Ca3Al2GaSi2TaO14 [C2] by LDA (remark: doubtful: it includes the strain energy of another functional's geometry) => formation energy per atom -3.29 eV atom⁻¹
TiRhCu2 [I4/mmm] by r2SCAN => lattice parameter along the a axis 3.570 angstrom, unit-cell edge length c 8.139 angstrom, D_calc 8.895 g/cm3, mean nearest-neighbor separation 2.524 angstrom
Rb2LiSb [F-43m] by DD-RSH-CAM => computed Eg^dir 1.718 eV
CsSnGaCl6 [P312] by MACE-MPA-0+D3(BJ) (machine-learned potential) => VRH shear modulus G 2.41 GPa, aggregate Young's modulus Y (VRH) 6.88 GPa, stiffness matrix element C11 25.42 GPa, stiffness matrix element C12 23.15 GPa, stiffness matrix element C13 12.35 GPa, stiffness matrix element C33 15.53 GPa
MgZn5S3Se3 [P3m1], +2.4% biaxial strain in the (0001) plane, other dimensions held by LDA => computed E_gap 1.32 eV
Cu3Ni [I4/mmm] by LDA => formation energy per atom 0.01 eV atom⁻¹
In3P2As [Imm2] by GFN1-xTB (tight binding) => VRH shear modulus G 21.26 GPa, aggregate Young's modulus Y (VRH) 57.27 GPa, Poisson's ratio from the Hill-averaged bulk and shear moduli 0.347, empirically predicted hardness HV 3.210 GPa, polycrystalline longitudinal sound velocity 4.288 km s⁻¹, vt (polycrystal) 2.076 km s⁻¹
TaW3N4 [Amm2] by HSE03+SOC => DOS near EF (about ±0.2 eV) 0.393 states/eV per atom